Simulation summary

Ba6AlSbP (space group P-6)
functional: HSE06 hybrid DFT
calculated bandgap: 0.00 eV

AlGaP$_2$Te$_4$Se$_4$ (space group P1)
functional: GLLB-SC
remark: doubtful
reciprocal of the direction-averaged inverse hole effective mass: 0.550 m0